Simulation summary

| crystal | case | functional | remark | F-C bond distance [Å] | vertical distance above the highest heavy atom of the adsorbate-free surface [Å] |
|---|---|---|---|---|---|
| a-HfO2 with OH coverage of 6.7 nm⁻² | F atom (bonded to C) of intact adsorbed CF2, coverage 0.84 per nm² | r2SCAN+rVV10 | one small patch, and a learned potential made the glass; partly dissociated, with a bond stretched by over 18%; at best metastable, as a reacted form is lower; a bond of the surface opens | 1.36 | -0.8 |
| Si0.5Ge0.5(100)-p(2×2) (clean, asymmetric-dimer model) | F atom (bonded to C; one of 6 alike) of intact adsorbed hexafluorobutadiene, coverage 0.82 per nm² | r2SCAN+rVV10 | one random arrangement of the alloy | 1.38 | 1.9 |